Relaxed structures from a DFT study of the etch step CH2F2(g) → CH2F (on 1 Ge) + F (on 1 Si) (CH2F2 breaking its C-F bond) on bare Si0.5Ge0.5(100), with buckled dimers (p(2×2))

They can include metastable forms, forms that only their symmetry keeps from distorting, and reference structures, such as a clean host or a free molecule. Many lattices were held, and may come from another functional. Learned potentials proposed many of the starting structures, and made any amorphous part.

A slab (1 C, 2 F, 28 Ge, 18 H and 28 Si atoms), relaxed in r2SCAN+rVV10 with the first 32 atoms held:
77
Lattice="11.0667 0 0 0 11.0667 0 0 0 25" pbc="T T F"
H 3.598 0.842 6.015
H 9.121 0.841 6.005
H 4.704 1.916 6.021
H 10.257 1.954 6.036
H 0.807 3.582 6.037
H 6.372 3.599 6.016
H 1.93 4.685 6.029
H 7.483 4.721 6.046
H 9.133 6.326 6.044
H 3.584 6.371 6
H 4.724 7.489 6.036
H 10.237 7.505 6.044
H 0.831 9.102 6.049
H 6.342 9.119 6.042
H 1.928 10.234 6.016
H 7.467 10.225 6.018
Ge 2.767 0 6.959
Ge 8.3 0 6.959
Si 0 2.767 6.959
Ge 5.533 2.767 6.959
Ge 2.767 5.533 6.959
Si 8.3 5.533 6.959
Si 0 8.3 6.959
Si 5.533 8.3 6.959
Si 1.383 1.383 8.343
Ge 6.917 1.383 8.343
Si 4.15 4.15 8.343
Ge 9.683 4.15 8.343
Si 1.383 6.917 8.343
Si 6.917 6.917 8.343
Ge 4.15 9.683 8.343
Ge 9.683 9.683 8.343
Si 2.709 2.829 9.671
Si 0.045 5.522 9.703
Ge 5.547 5.514 9.726
Ge 2.774 8.252 9.746
Si 8.242 8.322 9.687
Si 5.541 11.061 9.723
Ge 0.011 0.029 9.771
Ge 8.353 2.715 9.792
Ge 4.083 1.395 10.985
Ge 9.64 6.906 10.976
Si 1.353 4.144 11.139
Si 6.951 4.133 11.065
Si 1.413 9.668 11.06
Si 9.739 1.382 11.249
Ge 4.19 6.901 11.236
Ge 6.896 9.689 11.183
Ge 5.525 2.77 12.409
Si 8.266 5.54 12.362
Ge 11.037 8.311 12.397
Si 2.754 11.045 12.369
Si 0.046 2.767 12.584
Ge 2.723 5.5 12.628
Si 5.542 8.318 12.65
Ge 8.351 11.06 12.668
Si 1.498 1.338 13.846
Ge 9.616 4.212 13.876
Si 7.038 6.913 13.866
Si 4.058 9.744 13.862
Ge 6.981 1.535 14.043
Ge 4.069 4.001 14.048
Ge 1.461 7.094 14.031
Si 9.669 9.52 13.99
Si 4.848 0.713 14.655
Si 6.186 4.882 14.652
Si 10.394 6.322 14.665
Si 0.656 10.389 14.686
Ge 3.115 2.204 15.538
Ge 7.883 3.353 15.536
Ge 8.677 7.841 15.507
Ge 2.417 8.877 15.527
H 9.343 0.771 16.62
H 10.703 2.004 16.657
F 0.133 0.077 16.981
C 10.265 1.107 17.103
F 10.059 1.296 18.417

A slab (1 C, 2 F, 28 Ge, 18 H and 28 Si atoms), relaxed in r2SCAN+rVV10 with the first 32 atoms held:
77
Lattice="11.0667 0 0 0 11.0667 0 0 0 25" pbc="T T F"
H 3.598 0.842 6.015
H 9.121 0.841 6.005
H 4.704 1.916 6.021
H 10.257 1.954 6.036
H 0.807 3.582 6.037
H 6.372 3.599 6.016
H 1.93 4.685 6.029
H 7.483 4.721 6.046
H 9.133 6.326 6.044
H 3.584 6.371 6
H 4.724 7.489 6.036
H 10.237 7.505 6.044
H 0.831 9.102 6.049
H 6.342 9.119 6.042
H 1.928 10.234 6.016
H 7.467 10.225 6.018
Ge 2.767 0 6.959
Ge 8.3 0 6.959
Si 0 2.767 6.959
Ge 5.533 2.767 6.959
Ge 2.767 5.533 6.959
Si 8.3 5.533 6.959
Si 0 8.3 6.959
Si 5.533 8.3 6.959
Si 1.383 1.383 8.343
Ge 6.917 1.383 8.343
Si 4.15 4.15 8.343
Ge 9.683 4.15 8.343
Si 1.383 6.917 8.343
Si 6.917 6.917 8.343
Ge 4.15 9.683 8.343
Ge 9.683 9.683 8.343
Si 5.539 0.002 9.727
Si 2.714 2.827 9.676
Si 0.041 5.52 9.702
Ge 5.539 5.524 9.721
Ge 2.768 8.258 9.747
Si 8.243 8.314 9.687
Ge 0.015 0.028 9.775
Ge 8.356 2.713 9.788
Ge 4.077 1.393 11.012
Si 6.96 4.154 11.043
Ge 9.664 6.924 10.986
Si 1.349 4.141 11.131
Si 1.422 9.678 11.073
Si 9.735 1.381 11.25
Ge 4.178 6.902 11.237
Ge 6.891 9.681 11.17
Si 8.27 5.548 12.35
Ge 5.554 2.799 12.394
Ge 11.029 8.341 12.405
Si 2.747 11.057 12.407
Si 0.081 2.733 12.583
Ge 2.689 5.515 12.624
Si 5.522 8.331 12.646
Ge 8.377 11.006 12.647
Ge 9.695 4.237 13.831
Si 7.034 6.937 13.844
Si 1.465 1.279 13.884
Si 4.014 9.7 13.9
Ge 6.9 1.397 13.966
Ge 4.017 3.986 14.022
Ge 1.441 7.117 14.032
Si 9.729 9.537 13.998
Si 6.049 4.995 14.645
Si 4.753 0.676 14.666
Si 10.377 6.362 14.679
Ge 7.792 3.36 15.12
Si 0.501 10.55 15.084
Ge 3.08 2.218 15.531
Ge 8.656 7.873 15.485
Ge 2.359 8.879 15.55
F 0.024 0.043 16.532
C 7.992 3.248 17.107
H 9.019 3.471 17.404
H 7.7 2.257 17.464
F 7.147 4.193 17.686

A slab (1 C, 2 F, 28 Ge, 18 H and 28 Si atoms), relaxed in r2SCAN+rVV10 with the first 32 atoms held:
77
Lattice="11.0667 0 0 0 11.0667 0 0 0 25" pbc="T T F"
H 3.598 0.842 6.015
H 9.121 0.841 6.005
H 4.704 1.916 6.021
H 10.257 1.954 6.036
H 0.807 3.582 6.037
H 6.372 3.599 6.016
H 1.93 4.685 6.029
H 7.483 4.721 6.046
H 9.133 6.326 6.044
H 3.584 6.371 6
H 4.724 7.489 6.036
H 10.237 7.505 6.044
H 0.831 9.102 6.049
H 6.342 9.119 6.042
H 1.928 10.234 6.016
H 7.467 10.225 6.018
Ge 2.767 0 6.959
Ge 8.3 0 6.959
Si 0 2.767 6.959
Ge 5.533 2.767 6.959
Ge 2.767 5.533 6.959
Si 8.3 5.533 6.959
Si 0 8.3 6.959
Si 5.533 8.3 6.959
Si 1.383 1.383 8.343
Ge 6.917 1.383 8.343
Si 4.15 4.15 8.343
Ge 9.683 4.15 8.343
Si 1.383 6.917 8.343
Si 6.917 6.917 8.343
Ge 4.15 9.683 8.343
Ge 9.683 9.683 8.343
Si 2.708 2.832 9.672
Si 0.045 5.525 9.705
Ge 5.546 5.513 9.727
Ge 2.773 8.251 9.746
Si 8.24 8.325 9.687
Si 5.54 11.062 9.722
Ge 0.011 0.029 9.771
Ge 8.352 2.714 9.792
Ge 4.091 1.406 10.985
Ge 9.64 6.915 10.977
Si 1.349 4.144 11.141
Si 6.954 4.136 11.064
Si 1.419 9.674 11.059
Si 9.74 1.381 11.249
Ge 4.187 6.897 11.237
Ge 6.893 9.688 11.183
Ge 5.538 2.768 12.417
Si 8.274 5.54 12.359
Ge 11.052 8.315 12.402
Si 2.765 11.051 12.363
Si 0.045 2.767 12.587
Ge 2.728 5.489 12.634
Si 5.542 8.309 12.65
Ge 8.354 11.053 12.665
Si 1.49 1.328 13.842
Ge 9.613 4.206 13.875
Si 7.025 6.889 13.862
Si 4.061 9.739 13.853
Ge 7 1.524 14.05
Ge 1.455 7.08 14.034
Si 9.65 9.512 14.005
Ge 4.067 3.991 14.058
Si 4.868 0.7 14.645
Si 6.191 4.851 14.649
Si 0.652 10.366 14.625
Si 10.391 6.306 14.681
Ge 3.125 2.178 15.525
Ge 7.903 3.335 15.546
Ge 8.659 7.823 15.508
Ge 2.404 8.883 15.513
F 10.749 1.579 16.787
F 0.242 3.716 16.79
C 0.057 2.623 17.586
H 1.01 2.372 18.058
H 10.31 2.833 18.284

A slab (1 C, 2 F, 28 Ge, 18 H and 28 Si atoms), relaxed in r2SCAN+rVV10 with the first 32 atoms held:
77
Lattice="11.0667 0 0 0 11.0667 0 0 0 25" pbc="T T F"
H 3.598 0.842 6.015
H 9.121 0.841 6.005
H 4.704 1.916 6.021
H 10.257 1.954 6.036
H 0.807 3.582 6.037
H 6.372 3.599 6.016
H 1.93 4.685 6.029
H 7.483 4.721 6.046
H 9.133 6.326 6.044
H 3.584 6.371 6
H 4.724 7.489 6.036
H 10.237 7.505 6.044
H 0.831 9.102 6.049
H 6.342 9.119 6.042
H 1.928 10.234 6.016
H 7.467 10.225 6.018
Ge 2.767 0 6.959
Ge 8.3 0 6.959
Si 0 2.767 6.959
Ge 5.533 2.767 6.959
Ge 2.767 5.533 6.959
Si 8.3 5.533 6.959
Si 0 8.3 6.959
Si 5.533 8.3 6.959
Si 1.383 1.383 8.343
Ge 6.917 1.383 8.343
Si 4.15 4.15 8.343
Ge 9.683 4.15 8.343
Si 1.383 6.917 8.343
Si 6.917 6.917 8.343
Ge 4.15 9.683 8.343
Ge 9.683 9.683 8.343
Si 2.707 2.83 9.672
Si 0.044 5.526 9.705
Ge 5.547 5.515 9.727
Ge 2.774 8.253 9.746
Si 8.24 8.323 9.688
Si 5.54 11.058 9.721
Ge 0.009 0.032 9.771
Ge 8.353 2.715 9.792
Ge 4.089 1.398 10.982
Ge 9.637 6.91 10.983
Si 1.351 4.146 11.141
Si 6.955 4.135 11.064
Si 1.417 9.676 11.058
Ge 4.189 6.901 11.237
Ge 6.893 9.687 11.184
Si 9.737 1.382 11.251
Ge 5.531 2.763 12.398
Si 8.266 5.543 12.37
Ge 11.047 8.32 12.398
Si 2.76 11.05 12.37
Si 0.042 2.772 12.586
Ge 2.73 5.493 12.63
Si 5.544 8.309 12.656
Ge 8.346 11.058 12.666
Si 1.495 1.348 13.853
Ge 9.603 4.197 13.889
Si 7.036 6.902 13.875
Si 4.056 9.736 13.861
Ge 6.984 1.536 14.04
Ge 4.1 3.989 14.018
Ge 1.442 7.077 14.025
Si 9.652 9.52 14.002
Si 0.651 10.381 14.622
Si 4.858 0.701 14.652
Si 6.195 4.885 14.716
Si 10.377 6.304 14.678
Ge 3.135 2.206 15.527
Ge 8.666 7.836 15.514
Ge 2.388 8.886 15.501
Ge 7.903 3.317 15.574
H 3.657 6.272 16.6
F 5.56 5.739 17.002
C 4.22 5.757 17.385
H 3.911 4.723 17.558
F 4.15 6.461 18.529

A slab (1 C, 2 F, 28 Ge, 18 H and 28 Si atoms), relaxed in r2SCAN+rVV10 with the first 32 atoms held:
77
Lattice="11.0667 0 0 0 11.0667 0 0 0 25" pbc="T T F"
H 3.598 0.842 6.015
H 9.121 0.841 6.005
H 4.704 1.916 6.021
H 10.257 1.954 6.036
H 0.807 3.582 6.037
H 6.372 3.599 6.016
H 1.93 4.685 6.029
H 7.483 4.721 6.046
H 9.133 6.326 6.044
H 3.584 6.371 6
H 4.724 7.489 6.036
H 10.237 7.505 6.044
H 0.831 9.102 6.049
H 6.342 9.119 6.042
H 1.928 10.234 6.016
H 7.467 10.225 6.018
Ge 2.767 0 6.959
Ge 8.3 0 6.959
Si 0 2.767 6.959
Ge 5.533 2.767 6.959
Ge 2.767 5.533 6.959
Si 8.3 5.533 6.959
Si 0 8.3 6.959
Si 5.533 8.3 6.959
Si 1.383 1.383 8.343
Ge 6.917 1.383 8.343
Si 4.15 4.15 8.343
Ge 9.683 4.15 8.343
Si 1.383 6.917 8.343
Si 6.917 6.917 8.343
Ge 4.15 9.683 8.343
Ge 9.683 9.683 8.343
Si 2.709 2.831 9.672
Si 0.046 5.525 9.704
Ge 5.549 5.511 9.727
Ge 2.775 8.25 9.746
Si 8.239 8.326 9.687
Si 5.537 11.062 9.722
Ge 0.011 0.027 9.77
Ge 8.354 2.712 9.791
Ge 4.083 1.398 10.989
Ge 9.634 6.907 10.976
Si 1.355 4.148 11.139
Si 6.95 4.124 11.066
Si 1.413 9.666 11.059
Si 9.741 1.38 11.247
Ge 4.194 6.9 11.235
Ge 6.89 9.69 11.183
Ge 5.525 2.762 12.418
Si 8.266 5.536 12.358
Ge 11.044 8.307 12.401
Si 2.756 11.04 12.367
Si 0.049 2.768 12.578
Ge 2.739 5.493 12.631
Si 5.544 8.312 12.655
Ge 8.348 11.058 12.664
Si 1.494 1.341 13.847
Ge 9.619 4.205 13.87
Si 7.034 6.894 13.86
Si 4.063 9.745 13.857
Ge 1.474 7.085 14.03
Si 9.652 9.522 13.999
Ge 6.997 1.533 14.054
Ge 4.081 3.998 14.055
Si 0.653 10.377 14.616
Si 4.867 0.708 14.654
Si 6.199 4.867 14.669
Si 10.41 6.308 14.654
Ge 3.128 2.195 15.54
Ge 8.684 7.816 15.484
Ge 2.402 8.896 15.505
Ge 7.912 3.335 15.559
F 5.636 8.77 16.644
F 5.216 6.629 17.001
C 5.603 7.797 17.6
H 6.614 7.667 17.995
H 4.85 8.066 18.345

A slab (1 C, 2 F, 28 Ge, 20 H and 28 Si atoms), relaxed in r2SCAN+rVV10 with the first 32 atoms held:
79
Lattice="11.0667 0 0 0 11.0667 0 0 0 25" pbc="T T F"
H 3.598 0.842 6.015
H 9.121 0.841 6.006
H 4.704 1.916 6.02
H 10.257 1.954 6.036
H 0.807 3.582 6.037
H 6.372 3.599 6.016
H 1.93 4.685 6.029
H 7.483 4.721 6.046
H 9.133 6.326 6.044
H 3.584 6.371 6
H 4.724 7.488 6.036
H 10.237 7.505 6.044
H 0.831 9.102 6.049
H 6.342 9.119 6.042
H 1.928 10.234 6.016
H 7.467 10.225 6.018
Ge 2.767 0 6.959
Ge 8.3 0 6.959
Si 0 2.767 6.959
Ge 5.533 2.767 6.959
Ge 2.767 5.533 6.959
Si 8.3 5.533 6.959
Si 0 8.3 6.959
Si 5.533 8.3 6.959
Si 1.383 1.383 8.343
Ge 6.917 1.383 8.343
Si 4.15 4.15 8.343
Ge 9.683 4.15 8.343
Si 1.383 6.917 8.343
Si 6.917 6.917 8.343
Ge 4.15 9.683 8.343
Ge 9.683 9.683 8.343
Si 2.719 2.816 9.675
Si 0.048 5.521 9.703
Ge 5.54 5.522 9.73
Ge 2.768 8.26 9.747
Si 8.251 8.309 9.69
Si 5.543 11.053 9.718
Ge 0.002 0.038 9.769
Ge 8.345 2.727 9.792
Ge 4.106 1.388 10.994
Ge 9.657 6.905 10.992
Si 1.362 4.143 11.133
Si 6.947 4.147 11.067
Si 1.409 9.683 11.055
Si 9.727 1.394 11.25
Ge 4.175 6.907 11.246
Ge 6.895 9.677 11.173
Si 2.732 0.009 12.363
Ge 5.5 2.801 12.39
Si 8.242 5.577 12.362
Ge 11.025 8.348 12.384
Si 0.06 2.767 12.579
Ge 2.742 5.467 12.641
Ge 8.351 11.036 12.649
Si 5.557 8.302 12.658
Ge 9.631 4.234 13.842
Si 4.07 9.761 13.83
Si 1.5 1.346 13.862
Si 7.034 6.893 13.896
Ge 6.883 1.449 13.979
Ge 4.168 4.019 14.031
Ge 1.343 7.004 13.975
Si 9.709 9.546 13.977
Si 4.739 0.747 14.696
Si 10.274 6.343 14.738
Si 0.44 10.652 15.024
Si 6.012 5.14 15.104
Ge 2.224 8.962 15.146
Ge 7.741 3.408 15.173
Ge 3.084 2.298 15.527
Ge 8.62 7.931 15.489
F 0.057 0.051 16.526
H 5.718 5.515 16.519
H 2.641 8.608 16.583
H 9.136 2.206 16.995
C 8.375 2.99 17.014
F 8.944 4.147 17.548
H 7.537 2.69 17.651

A slab (1 C, 2 F, 28 Ge, 18 H and 28 Si atoms), relaxed in r2SCAN+rVV10 with the first 32 atoms held:
77
Lattice="11.0667 0 0 0 11.0667 0 0 0 25" pbc="T T F"
H 3.598 0.842 6.015
H 9.121 0.841 6.006
H 4.704 1.916 6.02
H 10.257 1.954 6.036
H 0.807 3.582 6.037
H 6.372 3.599 6.016
H 1.93 4.685 6.029
H 7.483 4.721 6.046
H 9.133 6.326 6.044
H 3.584 6.371 6
H 4.724 7.488 6.036
H 10.237 7.505 6.044
H 0.831 9.102 6.049
H 6.342 9.119 6.042
H 1.928 10.234 6.016
H 7.467 10.225 6.018
Ge 2.767 0 6.959
Ge 8.3 0 6.959
Si 0 2.767 6.959
Ge 5.533 2.767 6.959
Ge 2.767 5.533 6.959
Si 8.3 5.533 6.959
Si 0 8.3 6.959
Si 5.533 8.3 6.959
Si 1.383 1.383 8.343
Ge 6.917 1.383 8.343
Si 4.15 4.15 8.343
Ge 9.683 4.15 8.343
Si 1.383 6.917 8.343
Si 6.917 6.917 8.343
Ge 4.15 9.683 8.343
Ge 9.683 9.683 8.343
Si 2.721 2.812 9.673
Si 0.049 5.521 9.701
Ge 5.537 5.525 9.728
Ge 2.767 8.263 9.748
Si 8.255 8.306 9.689
Si 5.541 11.052 9.717
Ge 0.004 0.036 9.772
Ge 8.341 2.73 9.795
Ge 4.1 1.381 10.999
Ge 9.661 6.902 10.995
Si 1.362 4.141 11.123
Si 6.943 4.155 11.069
Si 1.412 9.684 11.066
Si 9.725 1.394 11.249
Ge 4.174 6.91 11.245
Ge 6.896 9.675 11.165
Si 2.728 0.004 12.387
Ge 5.505 2.801 12.388
Si 8.241 5.576 12.367
Ge 11.025 8.356 12.396
Si 0.062 2.771 12.571
Ge 2.741 5.464 12.628
Ge 8.347 11.031 12.643
Si 5.562 8.299 12.654
Ge 9.635 4.229 13.835
Si 4.08 9.74 13.847
Si 1.491 1.356 13.864
Si 7.035 6.902 13.899
Ge 6.875 1.436 13.968
Ge 4.149 4.015 14.024
Ge 1.351 6.984 13.982
Si 9.691 9.544 13.981
Si 4.735 0.734 14.687
Si 10.277 6.334 14.732
Si 6.017 5.121 15.05
Si 0.409 10.672 15.01
Ge 2.2 8.965 15.127
Ge 7.738 3.399 15.156
Ge 3.081 2.292 15.526
Ge 8.624 7.924 15.505
F 0.035 0.061 16.516
H 9.136 2.159 16.948
C 8.412 2.979 16.983
F 9.056 4.114 17.478
H 7.586 2.728 17.654
